DFT results

formula	system	method	remark	result
a free-standing (111) film of 2 cation layers cut from cubic P-43m HfO2	bare	r2SCAN+rVV10	this method missed its lab check; the film left that phase as it relaxed, and what it became depends on the search	cation interlayer relaxation Δd_1,2 vs. bulk (counted from the surface inward, top and bottom averaged) -3.7 %
t-Hf0.5Zr0.5O2 (112) slab in vacuum (P42/nmc, 8 cation layers)	indexing cell: 3.6 × 3.6 × 5.2 Å, cation order: alternating Hf/Zr planes, HCl coverage: 3 per 37 Å² cell on each face	r2SCAN+rVV10	not checked against measurements; it may have no barrier to the lower form; only metastable	cation interlayer relaxation Δd_1,2 vs. bulk (counted from the surface inward, top and bottom averaged) -1.2 %; cation interlayer relaxation Δd_2,3 vs. bulk (counted from the surface inward, top and bottom averaged) -1.7 %; cation interlayer relaxation Δd_3,4 vs. bulk (counted from the surface inward, top and bottom averaged) 2.1 %; cation interlayer relaxation Δd_4,5 vs. bulk (counted from the surface inward, top and bottom averaged) -2.5 %